DFT results

amorphous Si83Mg17 oxynitride with 6% N
functional: r2SCAN with HSE06's shift
remark: a learned potential made the glass
calculated Tauc gap energy ET: 6.52 eV
n at 633 nm: 1.538

amorphous B63Al21Zn16 oxide
functional: r2SCAN with HSE06's shift
remark: a learned potential made the glass
calculated Tauc gap energy ET: 5.84 eV
n at 633 nm: 1.581

amorphous Al75B25 oxynitride with 39% N
functional: r2SCAN with HSE06's shift
remark: a learned potential made the glass
calculated Tauc gap energy ET: 4.86 eV
n at 633 nm: 1.786

Zr-La-O-N glass (cation ratio Zr:La = 54:46, N/(N+O) = 0.11)
functional: r2SCAN with HSE06's shift
remark: a learned potential made the glass
calculated Tauc gap energy ET: 3.81 eV
n at 633 nm: 2.206